Within LAK on r2SCAN geometries, a Ga atom (bonded to 4 O and 1 H; to 4 O without the defect; 1.80 Å from the defect) at interstitial H (charge -1; as H on metal; nearest metals Zn at 1.8 Å, Ga at 1.8 Å, In at 2.1 Å, In at 2.7 Å and Zn at 3.1 Å) in amorphous InGaZnO4 (remark: such values missed their lab check; a learned potential made the glass; usually not the lowest form at this charge; the sign means little, as η is near 1) is found to have a ⁷¹Ga NMR quadrupolar coupling parameter C_Q of 14.0 MHz.